Computed values

At the PET-OMat-S (machine-learned potential) level, trigonal Pd$_{9}$AgAu$_{2}$ in P$\bar{3}$m1, trigonal shows a mean atomic volume of 15.9 Å3/atom.
According to r²SCAN, triclinic BaCu$_{2}$TiTe$_{3}$Se in P1, triclinic has a mean atomic volume of 30.4 Å3/atom.
According to PET-OMat-S (machine-learned potential), tetragonal Zn$_{3}$SnTe$_{4}$ in I$\bar{4}$2m, tetragonal has a mean atomic volume of 33.4 Å3/atom.
According to PET-OMat-S (machine-learned potential), trigonal Cd$_{3}$SnS$_{2}$Te$_{2}$ in P3m1, trigonal (at 6 GPa) has a mean atomic volume of 28.7 Å3/atom.